Calculated properties

Crystal, Symmetry, Case, Theory, Density of electronic states g(E) within roughly 0.4 eV on either side of the Fermi level [states/eV per atom]
ordered Hf0.625Ti0.375C, "P1, No. 1", "neutral C monovacancy (V_C) (site 7 of 8), periodic cell with 48 atoms", DFT-PBEsol, 0.199